Simulation summary

Task: estimate the r²SCAN+rVV10 result for UAc2RbS6 (R3).
Answer: m_e* (DOS) 8.3 m₀, N_c at 300 K 6e+20 cm^-3, ΔE to next CB (same spin) 0.01 eV, separation between the spin-up and spin-down conduction band minima 0.48 eV, m*_DOS,h 24 m₀ and 300 K effective density of valence-band states N_V 3e+21 cm^-3

Task: estimate the r²SCAN+rVV10 result for In3PbNa3Br8 (R-3m).
Answer: m_e* (DOS) 0.54 m₀, N_c at 300 K 1e+19 cm^-3, CB1–CB2 separation 0.38 eV, effective mass (holes) 1.0 m₀, m*_DOS,h 1.9 m₀ and 300 K effective density of valence-band states N_V 6.4e+19 cm^-3

Task: estimate the r²SCAN result for zinc-blende lanthanum mononitride.
Answer: m_e* (DOS) 0.41 m₀, N_c at 300 K 6.6e+18 cm^-3, CB1–CB2 separation 2.61 eV, effective mass (holes) 1.1 m₀, m*_DOS,h 3.8 m₀ and 300 K effective density of valence-band states N_V 1.9e+20 cm^-3

Task: estimate the r²SCAN+rVV10 result for PdRbHBr6 (P-1).
Answer: m_e* (DOS) 1.6 m₀, N_c at 300 K 4.9e+19 cm^-3, CB1–CB2 separation 0.35 eV, effective mass (holes) 1.7 m₀, m*_DOS,h 4.5 m₀ and 300 K effective density of valence-band states N_V 2.4e+20 cm^-3

Task: estimate the r²SCAN+rVV10 result for C8H20N6S2 (Cc).
Answer: m_e* (DOS) 8.4 m₀, N_c at 300 K 6.1e+20 cm^-3, CB1–CB2 separation 0.00 eV, effective mass (holes) 43 m₀, m*_DOS,h 19 m₀ and 300 K effective density of valence-band states N_V 2.1e+21 cm^-3

Task: estimate the r²SCAN result for KGeH2F8 (P-1).
Answer: m_e* (DOS) 11 m₀, N_c at 300 K 9.4e+20 cm^-3, effective mass (holes) 40 m₀, m*_DOS,h 20 m₀, 300 K effective density of valence-band states N_V 2.3e+21 cm^-3 and spacing between the uppermost valence band and the next one of like spin 0.10 eV

Task: estimate the r²SCAN+U result for manganic oxide (R-3).
Answer: m_e* (DOS) 1.8 m₀, N_c at 300 K 6.1e+19 cm^-3, ΔE to next CB (same spin) 0.00 eV, separation between the spin-up and spin-down conduction band minima 1.77 eV, effective mass (holes) 1.8 m₀ and m*_DOS,h 1.7 m₀

Q: What does r²SCAN+U+rVV10 give for MnMgTlBr5 (C2/c)?
A: The m_e* (DOS) is 2.0 m₀, the N_c at 300 K is 7.3e+19 cm^-3, the ΔE to next CB (same spin) is 0.00 eV, the effective mass (holes) is 2.4 m₀, the m*_DOS,h is 4.5 m₀ and the 300 K effective density of valence-band states N_V is 2.4e+20 cm^-3.

Q: What does r²SCAN give for Ba5Pt2O9 (P321)?
A: The m_e* (DOS) is 7.6 m₀, the N_c at 300 K is 5.2e+20 cm^-3, the CB1–CB2 separation is 0.00 eV, the effective mass (holes) is 6.6 m₀, the m*_DOS,h is 7.3 m₀ and the 300 K effective density of valence-band states N_V is 4.9e+20 cm^-3.

Q: What does r²SCAN give for NpNdO4 (R-3m)?
A: The m_e* (DOS) is 4.4 m₀, the N_c at 300 K is 2.3e+20 cm^-3, the ΔE to next CB (same spin) is 0.15 eV, the separation between the spin-up and spin-down conduction band minima is 0.67 eV, the effective mass (holes) is 2.0 m₀ and the m*_DOS,h is 1.3 m₀.

Q: What does r²SCAN give for Ag2CrO5 (C2/c)?
A: The m_e* (DOS) is 8.2 m₀, the N_c at 300 K is 5.9e+20 cm^-3, the ΔE to next CB (same spin) is 0.01 eV, the effective mass (holes) is 1.2 m₀, the m*_DOS,h is 3.2 m₀ and the 300 K effective density of valence-band states N_V is 1.5e+20 cm^-3.

Task: estimate the r²SCAN result for Na3PrTm2S6 (C2/m).
Answer: m_e* (DOS) 1.4 m₀, N_c at 300 K 4.3e+19 cm^-3, CB1–CB2 separation 0.37 eV, effective mass (holes) 1.2 m₀, m*_DOS,h 2.3 m₀ and 300 K effective density of valence-band states N_V 8.6e+19 cm^-3

Task: estimate the r²SCAN+U result for VMgF5 (C2/c).
Answer: m_e* (DOS) 20 m₀, N_c at 300 K 2.2e+21 cm^-3, ΔE to next CB (same spin) 1.18 eV, m*_DOS,h 38 m₀, 300 K effective density of valence-band states N_V 5.8e+21 cm^-3 and spacing between the uppermost valence band and the next one of like spin 0.21 eV

Task: estimate the r²SCAN result for RhPtSrO6 (P312).
Answer: m_e* (DOS) 11 m₀, N_c at 300 K 8.6e+20 cm^-3, ΔE to next CB (same spin) 0.20 eV, effective mass (holes) 1.1 m₀, m*_DOS,h 2.8 m₀ and 300 K effective density of valence-band states N_V 1.2e+20 cm^-3

Q: What does r²SCAN give for ZnCuAg2Cl6 (P1)?
A: The m_e* (DOS) is 4.1 m₀, the N_c at 300 K is 2.1e+20 cm^-3, the ΔE to next CB (same spin) is 2.72 eV, the separation between the spin-up and spin-down conduction band minima is 2.37 eV, the effective mass (holes) is 2.3 m₀ and the m*_DOS,h is 2.6 m₀.

Task: estimate the r²SCAN+rVV10 result for NbFr2IBr5 (I4mm).
Answer: m_e* (DOS) 1.5 m₀, N_c at 300 K 4.6e+19 cm^-3, ΔE to next CB (same spin) 0.02 eV, separation between the spin-up and spin-down conduction band minima 0.45 eV, effective mass (holes) 2.0 m₀ and m*_DOS,h 1.2 m₀

Q: What does r²SCAN+U+rVV10 give for MnMgKCl6 (C2/c)?
A: The m_e* (DOS) is 8.0 m₀, the N_c at 300 K is 5.7e+20 cm^-3, the ΔE to next CB (same spin) is 0.00 eV, the separation between the spin-up and spin-down conduction band minima is 2.65 eV, the effective mass (holes) is 8.2 m₀ and the m*_DOS,h is 4.4 m₀.

Q: What does r²SCAN give for Ca5P3H (P63/mcm)?
A: The m_e* (DOS) is 2.9 m₀, the N_c at 300 K is 1.2e+20 cm^-3, the CB1–CB2 separation is 0.00 eV, the effective mass (holes) is 0.28 m₀, the m*_DOS,h is 0.29 m₀ and the 300 K effective density of valence-band states N_V is 3.9e+18 cm^-3.

Q: What does r²SCAN+rVV10 give for ULiI6 (C2)?
A: The m_e* (DOS) is 14 m₀, the N_c at 300 K is 1.3e+21 cm^-3, the ΔE to next CB (same spin) is 0.00 eV, the effective mass (holes) is 1.2 m₀, the m*_DOS,h is 1.8 m₀ and the 300 K effective density of valence-band states N_V is 6.2e+19 cm^-3.

Task: estimate the r²SCAN+rVV10 result for K4HI2Cl (P2/m).
Answer: m_e* (DOS) 0.82 m₀, N_c at 300 K 1.9e+19 cm^-3, CB1–CB2 separation 0.83 eV, effective mass (holes) 9.2 m₀, m*_DOS,h 10 m₀ and 300 K effective density of valence-band states N_V 7.9e+20 cm^-3

Task: estimate the r²SCAN+rVV10 result for HgPbAg2Br6 (R3).
Answer: m_e* (DOS) 2.6 m₀, N_c at 300 K 1e+20 cm^-3, CB1–CB2 separation 1.76 eV, effective mass (holes) 1.2 m₀, m*_DOS,h 4.6 m₀ and 300 K effective density of valence-band states N_V 2.4e+20 cm^-3

Task: estimate the r²SCAN+rVV10 result for C6H9BrN4O (P-1).
Answer: m_e* (DOS) 4.3 m₀, N_c at 300 K 2.2e+20 cm^-3, CB1–CB2 separation 0.19 eV, effective mass (holes) 4.5 m₀, m*_DOS,h 9.0 m₀ and 300 K effective density of valence-band states N_V 6.8e+20 cm^-3

Q: What does r²SCAN+rVV10 give for VSbF10 (P-1)?
A: The m_e* (DOS) is 22 m₀, the N_c at 300 K is 2.6e+21 cm^-3, the CB1–CB2 separation is 0.01 eV, the effective mass (holes) is 6.7 m₀, the m*_DOS,h is 20 m₀ and the 300 K effective density of valence-band states N_V is 2.2e+21 cm^-3.

Task: estimate the r²SCAN result for CeRb2O3 (C2/m).
Answer: m_e* (DOS) 36 m₀, N_c at 300 K 5.4e+21 cm^-3, CB1–CB2 separation 0.00 eV, effective mass (holes) 4.0 m₀, m*_DOS,h 3.7 m₀ and 300 K effective density of valence-band states N_V 1.8e+20 cm^-3

Task: estimate the r²SCAN result for IrBiSr2O6 (R-3).
Answer: m_e* (DOS) 13 m₀, N_c at 300 K 1.1e+21 cm^-3, ΔE to next CB (same spin) 0.00 eV, effective mass (holes) 2.5 m₀, m*_DOS,h 6.2 m₀ and 300 K effective density of valence-band states N_V 3.8e+20 cm^-3

Q: What does r²SCAN give for Ba2BN2Cl (R-3m)?
A: The m_e* (DOS) is 0.45 m₀, the N_c at 300 K is 7.6e+18 cm^-3, the CB1–CB2 separation is 1.38 eV, the effective mass (holes) is 5.5 m₀, the m*_DOS,h is 13 m₀ and the 300 K effective density of valence-band states N_V is 1.1e+21 cm^-3.

Task: estimate the r²SCAN result for Mg6HfS8 (Fm-3m).
Answer: m_e* (DOS) 4.5 m₀, N_c at 300 K 2.4e+20 cm^-3, CB1–CB2 separation 0.00 eV, effective mass (holes) 1.2 m₀, m*_DOS,h 4.4 m₀ and 300 K effective density of valence-band states N_V 2.3e+20 cm^-3

Q: What does r²SCAN+rVV10 give for Ca2SBr2 (R-3m)?
A: The m_e* (DOS) is 4.0 m₀, the N_c at 300 K is 2e+20 cm^-3, the CB1–CB2 separation is 1.61 eV, the effective mass (holes) is 1.2 m₀, the m*_DOS,h is 1.4 m₀ and the 300 K effective density of valence-band states N_V is 4.3e+19 cm^-3.

Task: estimate the r²SCAN+rVV10 result for C15H11BrO (P-1).
Answer: m_e* (DOS) 6.3 m₀, N_c at 300 K 3.9e+20 cm^-3, CB1–CB2 separation 0.40 eV, effective mass (holes) 7.3 m₀, m*_DOS,h 6.2 m₀ and 300 K effective density of valence-band states N_V 3.9e+20 cm^-3

Q: What does r²SCAN+rVV10 give for Sc2I2Br (C2/m)?
A: The m_e* (DOS) is 2.6 m₀, the N_c at 300 K is 1e+20 cm^-3, the CB1–CB2 separation is 0.20 eV, the effective mass (holes) is 3.5 m₀, the m*_DOS,h is 3.2 m₀ and the 300 K effective density of valence-band states N_V is 1.4e+20 cm^-3.

Task: estimate the r²SCAN result for OsLiRb3O4 (C2/c).
Answer: m_e* (DOS) 13 m₀, N_c at 300 K 1.2e+21 cm^-3, ΔE to next CB (same spin) 0.00 eV, effective mass (holes) 42 m₀, m*_DOS,h 18 m₀ and 300 K effective density of valence-band states N_V 1.9e+21 cm^-3

Task: estimate the r²SCAN+rVV10 result for AlKP2S6 (Fdd2).
Answer: m_e* (DOS) 0.82 m₀, N_c at 300 K 1.8e+19 cm^-3, CB1–CB2 separation 0.66 eV, effective mass (holes) 2.9 m₀, m*_DOS,h 6.9 m₀ and 300 K effective density of valence-band states N_V 4.6e+20 cm^-3